Formula & Space group & Case & Theory & Ruthenium isomer shift referenced to metallic ruthenium [mm/s] & Quadrupolar coupling constant at the Ru nucleus [mm/s] & Electric field gradient V$_{zz}$ at Ru [×10²¹ V/m²] & Ru-site field-gradient asymmetry parameter \\
\hline
K$_4$Ru$_2$OF$_{10}$ & I4/mmm & 99Ru Mössbauer spectrum & r2SCAN & -0.29 & 0.73 & 9.40 & 0.00 \\
Ru$_2$GaGe & P4/mmm & 99Ru Mössbauer spectrum & r2SCAN & -0.62 & -0.15 & -1.96 & 0.65 \\
La$_{12}$Ru$_6$In & Im$\bar{3}$ & 99Ru Mössbauer spectrum & r2SCAN & 0.04 & 0.55 & 7.08 & 0.75 \\
Ru$_2$PdGa$_3$ & P4/mmm & 99Ru Mössbauer spectrum & r2SCAN & -0.62 & 0.14 & 1.75 & 0.00 \\
La5Ru2 & C2/c & 99Ru Mössbauer spectrum & r2SCAN & 0.15 & 0.90 & 11.6 & 0.24 \\
ZrCoRu2B & P4/mmm & 99Ru Mössbauer spectrum & r2SCAN & -0.18 & -0.68 & -8.79 & 0.84 \\
Y$_2$RuPt$_3$Si$_4$ & P$\bar{4}$m2 & 99Ru Mössbauer spectrum & r2SCAN & -0.39 & -0.23 & -3.02 & 0.00 \\
YMnRuC$_2$ & I$\bar{4}$m2 & 99Ru Mössbauer spectrum & r2SCAN & -0.10 & 0.40 & 5.20 & 0.00 \\
Nb2V3Ru & R-3m & 99Ru Mössbauer spectrum & r2SCAN & 0.38 & 0.13 & 1.65 & 0.00 \\
Y$_4$RuPd & C2/c & 99Ru Mössbauer spectrum & r2SCAN & 0.19 & 1.11 & 14.3 & 0.62 \\
ScRuSi & Pnma & 99Ru Mössbauer spectrum & r2SCAN & -0.17 & 0.31 & 4.04 & 0.31 \\
CaRuAs$_2$ & P4/nmm & 99Ru Mössbauer spectrum & r2SCAN & -0.47 & 0.38 & 4.91 & 0.00 \\
Ca$_3$RuN$_3$ & Cmcm & 99Ru Mössbauer spectrum & r2SCAN & 0.26 & -0.47 & -6.06 & 0.30 \\
YRuPd$_2$B & P4/mmm & 99Ru Mössbauer spectrum & r2SCAN & -0.44 & -0.37 & -4.79 & 0.00 \\
Ca$_2$Ru$_2$Ge$_2$C & C2/m & 99Ru Mössbauer spectrum & r2SCAN & -0.16 & 0.17 & 2.14 & 0.55 \\
ScZrCoRu & F$\bar{4}$3m & 99Ru Mössbauer spectrum & r2SCAN & 0.14 & -0.10 & -1.24 & 0.00 \\